CCSD(T)//ωB97X-D3(BJ) run on H⁺ fragment ion production via e⁻ + AlH(SH) → Al(SH) + H⁺ + 2e⁻ in the gas phase (remark: not checked against measurements) finished: thermochemical threshold energy at 0 K = 15.36 eV
r2SCAN+rVV10 run on AlN:P (wurtzite, 2.08% of anion sites substituted), stress-free, Al48PN47 cell finished: effective coordination number of Al = 4.0, mean bond length of Al = 1.895 Å, effective coordination number of N = 4.0, mean bond length of N = 1.893 Å, effective coordination number of P = 4.0, mean bond length of P = 2.193 Å
HSE06 on r2SCAN geometries run on Mg-doped InAs (F-43m, 6.25% of In sites substituted, 1.1×10²¹ cm⁻³), periodic array of neutral dopants, at the undoped r2SCAN+rVV10 lattice, no spin-orbit coupling (remark: this method missed its lab check) finished: rise of the absorption edge (undoped host with as many holes in rigid bands) = 0.592 eV, optical effective mass (undoped host with as many holes in rigid bands) = 0.477 m_e, unscreened plasma energy (undoped host with as many holes in rigid bands) = 1.79 eV
r2SCAN (VASP) run on carborundum (P6₃mc), substitutional Ge on the C site at the (3,1) single Shockley stacking fault on the (0001) plane, 4H polytype, Zhdanov numbers counted towards the Si face, charge 0 finished: Bader charge of Ge (on the site nearest the fault plane) = -1.9 e, shortest Ge-Si distance (on the site nearest the fault plane) = 2.162 Å, displacement of Ge off its site (on the site nearest the fault plane) = 0.02 Å, Bader charge of Ge (far from the fault) = -1.9 e, shortest Ge-Si distance (far from the fault) = 2.163 Å, displacement of Ge off its site (far from the fault) = 0.02 Å
LDA run on polar orthorhombic HfO₂ (space group Pca2_1) with 12.5% of the cations replaced by Lu and 12.5% by Ta, stress-free, one quasi-random Hf24Lu4Ta4O64 cell, single domain, axis 1 the long one and 3 along the polarization as counted from fluorite (remark: not checked against measurements) finished: elastic constant C11 = 411 GPa, elastic constant C22 = 405 GPa, elastic constant C33 = 386 GPa, elastic constant C23 = 137 GPa, elastic constant C13 = 130 GPa, elastic constant C12 = 166 GPa
r2SCAN + T-matrix and Boltzmann transport run on c-elemental silicon, point defect I_Si, charge +1, no free-carrier scattering (remark: this method missed its lab check on dopants that give free carriers; rough, as its electronic state depends on the k-points) finished: threshold defect concentration (lowering the lattice thermal conductivity at 300 K by 10%) = 1.8e+18 cm⁻³, threshold defect concentration (lowering the lattice thermal conductivity at 300 K by 50%) = 3.8e+19 cm⁻³
scalar-relativistic ωB97M-V run on an isolated pair of neutral Ge and Ba atoms, lowest electronic state found, relative to the separate atoms (remark: not checked against measurements) finished: interaction energy (1.3 Å apart) = 63.30 eV, interaction energy (1.4 Å apart) = 43.04 eV, interaction energy (1.5 Å apart) = 29.07 eV, interaction energy (1.6 Å apart) = 19.45 eV, interaction energy (1.8 Å apart) = 8.307 eV, interaction energy (2 Å apart) = 3.082 eV
LAK on r2SCAN geometries run on amorphous InGaZnO4 (cooled at 3 K/ps), O atom (bonded to 2 In and 2 Zn at 1.85 to 2.41 Å), defect-free, quenched sample 5 (remark: such values missed their lab check; a learned potential made the glass) finished: quadrupole coupling C_Q of ¹⁷O = 2.39 MHz
r2SCAN run on C guest atom in an interstitial hole of the asymmetric 70° (10 6̄ 4̄ 1)/(8 6̄ 2̄ 9̄) grain boundary of A3 (hcp) Ru, site ranked 59 of 94 from the most stable by a learned potential, 0.99 solute atoms per nm² finished: shortest C-Ru distance = 1.90 Å, Bader charge of the C solute = -0.68 e, Voronoi volume of the C solute = 10.4 Å³
CCSD(T)//PBE0-D3(BJ) run on gas-phase reaction Ru(C6H6)(dmbd) → Ru(C6H6) + dmbd, dmbd: 2,3-dimethylbutadiene (remark: not checked against measurements) finished: bond dissociation enthalpy at 298 K = 376.8 kJ/mol
transition-state theory with Eckart tunneling on ωB97M-V//ωB97X-D3(BJ) run on the gas-phase protolysis Al(C2H5)3 + HI → Al(C2H5)2I + C2H6 (remark: this method missed its lab check on rates; overstated, as the saddle lies below the reactants) finished: log10 of the reaction probability per collision (100 °C, high-pressure limit) = -4.2, log10 of the reaction probability per collision (200 °C, high-pressure limit) = -4.2, log10 of the reaction probability per collision (300 °C, high-pressure limit) = -4.2, log10 of the reaction probability per collision (400 °C, high-pressure limit) = -4.1
HSE06 ΔSCF on r2SCAN+rVV10 geometries run on SiO₂(101) (α-cristobalite, single SiOH: 4.9 nm⁻²), C atom (in C6H15HfO3; bonded to 3 H and C; one of 4 alike) of the adsorbed product of the step O-Hf(OiPr)3* + H2O → O-Hf(OH)(OiPr)2* + iPrOH (earlier: Hf(OiPr)4 monomer binds at O-H and loses OiPr as iPrOH), coverage 0.61 per nm² (remark: its lab check passed, but had no case like this; the product may have lower forms) finished: core-level C 1s binding energy (from the vacuum level of the adsorbate-free surface, calibrated to one measured line) = 290.06 eV
r2SCAN run on monoclinic hafnium(IV) oxide, nearest-neighbor Sn_Hf–Va_O pair, on the O site with 3 Hf neighbours at a mean 2.08 Å, net spin 1 μB at charge -1 and 0 μB at charge -2 (remark: such energies were too low in their lab check) finished: vertical photoionization energy (electron release from charge -2) = 0.95 eV
r2SCAN run on ZrO2 (P42/nmc), Al on Zr's site (remark: this charge state isn't settled) finished: Bader charge of the Al atom (defect charge +3) = 2.59 e, Bader charge of the Al atom (defect charge +2) = 2.59 e, Bader charge of the Al atom (defect charge +1) = 2.59 e, Bader charge of the Al atom (defect charge -1) = 2.58 e
PBEsol run on W₂CoB₂ (Immm) (remark: not checked against measurements) finished: ballistic conductance per area (across the (001) plane) = 0.558 ×10¹⁵ S/m², ballistic conductance per area (across the (100) plane) = 0.717 ×10¹⁵ S/m², ballistic conductance per area (across the (010) plane) = 0.805 ×10¹⁵ S/m², ballistic conductance per area (across the (110) plane) = 0.738 ×10¹⁵ S/m², ballistic conductance per area (across the (101) plane) = 0.694 ×10¹⁵ S/m², ballistic conductance per area (across the (011) plane) = 0.745 ×10¹⁵ S/m²
PBEsol run on perovskite phase of SrTiO₃, (111) film clamped to the lattice of LaNiO3, space group C2/m, pseudocubic axes a ≤ b ≤ c, single domain at 0 K and fixed strain (remark: the same calculation in r2SCAN+rVV10 missed its lab check; a very soft mode makes the permittivity uncertain normal to the film; functionals disagree over twofold along one direction; omits the quantum motion that keeps real SrTiO3 non-polar) finished: lowest principal static permittivity = 236, middle principal static permittivity = 283, highest principal static permittivity = 600
r2SCAN-D4/SMD//B3LYP-D4 run on aqueous cleavage of the Si-Si bond of SiH(NH2)2-SiH3 (a cluster model of silicon-rich nitride) by HF2⁻, 3 further explicit waters, etchant at 1 mol/L, associative path (remark: this method missed its lab check) finished: Gibbs energy of the fourth transition state relative to the separated reactants (H transfer, 25 °C) = -18.5 kJ/mol, Gibbs energy of the product complex relative to the separated reactants (25 °C) = -131.0 kJ/mol
rev-vdW-DF2 run on solid Hf(C11H19O2)4 (C11H19O2 has SMILES CC(C)C(=O)C=C([O-])CC(C)(C)C), molecular crystal, space group C2/c, 2 formula units per primitive cell (remark: this method missed its lab check on differences between like compounds) finished: change in zero-point energy on sublimation = -3.2 kJ/mol
a collision-limit estimate on ωB97M(2)//PBE0-D3(BJ) run on the gas-phase reaction Ti(NMe2)3(acac) → Ti(NMe2)2(acac) + NMe2, acac: acetylacetonato (remark: not checked against measurements) finished: log10 of an upper bound on the high-pressure rate constant in s⁻¹ (200 °C) = -9.9, log10 of an upper bound on the high-pressure rate constant in s⁻¹ (300 °C) = -4.7, log10 of an upper bound on the high-pressure rate constant in s⁻¹ (400 °C) = -1.0
scalar-relativistic LDA run on isolated Mg⁰–Cd⁰ atom pair, lowest electronic state found, head-on collision, by centre-of-mass energy (remark: not checked against measurements) finished: distance of closest approach (at 1 eV) = 2.234 Å, distance of closest approach (at 3 eV) = 1.948 Å, distance of closest approach (at 10 eV) = 1.593 Å, distance of closest approach (at 30 eV) = 1.286 Å, distance of closest approach (at 100 eV) = 1.002 Å, distance of closest approach (at 300 eV) = 0.754 Å
LDA run on Gd-substituted rutile TiO₂ (16-f.u. supercell, 2 Gd_Ti, 1 oxygen vacancy), lowest arrangement found, stress-free, space group P1, the ideal rutile cell's axes a ≤ b, single domain at 0 K and fixed strain (remark: the same calculation in r2SCAN+rVV10 missed its lab check; the rutile cell is partly reconstructed; the rutile cell can't hold a distortion that may lower it; the cell is polar, so this may be a frozen ferroelectric's response; undoped rutile TiO2 comes out much too soft) finished: mean static permittivity = 87.8, static permittivity along a = 61.7, static permittivity along b = 53.7, static permittivity along c = 148
rev-vdW-DF2//r2SCAN+rVV10 run on wz-CoO(0001) with 5.7 bridging OH nm⁻², as a model of the native oxide on cobalt, reaction C5H7O2* + H2O → Hacac + OH* at a full inhibitor layer of acetylacetone (enol) (bound by Hacac + OH* → C5H7O2* + H2O; 2.8 per nm²), 1.40 nm² cell (remark: r2SCAN+rVV10 missed its lab check on layers' densities and losses; this method nearly closes the oxide's gap) finished: reaction energy (from the separated reactants to the adsorbed products) = 0.47 eV, reaction energy (from the separated reactants to the separated products) = 0.83 eV, reaction energy (from the separated reactants to the separated products, with the surface annealed) = 0.68 eV, desorption energy of the gaseous product = 0.36 eV
RPBE + transition-state theory with r2SCAN vibrations run on titanium disilicide (Cmcm), 0.2 at.% excess Ti (remark: the same calculation in r2SCAN missed its lab check on diffusion in compounds; leaves out a mechanism that could be faster; a lower path may exist) finished: Arrhenius activation energy at 300 °C of the net-transport (not tracer) diffusivity of Si (along a) = 0.84 eV, log10 of the net-transport (not tracer) diffusivity of Si in cm²/s at 100 °C (along a) = -14.9, log10 of the net-transport (not tracer) diffusivity of Si in cm²/s at 300 °C (along a) = -10.8, log10 of the net-transport (not tracer) diffusivity of Si in cm²/s at 400 °C (along a) = -9.8
r2SCAN+rVV10 run on anatase TiO₂ supercell of 8 formula units with 2 Ti replaced by La and 2 H added interstitially, lowest arrangement found, stress-free, space group P-1 (remark: not checked against measurements; the anatase cell is partly reconstructed) finished: mean bond length of Ti = 1.901 Å, shortest bond of Ti = 1.776 Å, effective coordination number of Ti = 4.9, largest displacement of Ti from its ideal site = 0.83 Å, mean bond length of La = 2.450 Å, shortest bond of La = 2.375 Å